When hcp Y [P63/mmc] is calculated with r2SCAN, the electrical resistivity at 300 K is 60.2 micro-ohm cm. When Y (P63/mmc) is measured, the resistivity is 55 μΩ cm (α, 298 K).